When SnHfO4 (space group Pnc2) is calculated with r2SCAN, the formation energy referenced to the Pbcn phases of SnO2 and HfO2 is 13.97 meV per atom. When Hf3SnO8 (space group P2) is calculated with r2SCAN, the formation energy referenced to the Pbcn phases of SnO2 and HfO2 is 9.333 meV per atom.